Calculated properties

PBEsol run on t-HfO2:Y (P42/nmc) with 12.5% Y on the cation sublattice and 3.12% charge-compensating V_O on the O sublattice, 0 GPa, Hf28Y4O62 quasirandom supercell, single configuration (remark: the tetragonal cell is distorted, and is tetragonal only on average) finished: shortest pseudocubic lattice parameter = 5.097 Å, intermediate edge length of the pseudocubic cell = 5.100 Å, long-axis lattice parameter of the pseudocubic cell = 5.124 Å
scalar-relativistic r2SCAN run on Cd + In system (two neutral atoms in free space), different orbitals for different spins, lowest state found finished: twice the total spin projection (2S_z) at 2.6 Å = 1, twice the total spin projection (2S_z) at 2.8 Å = 1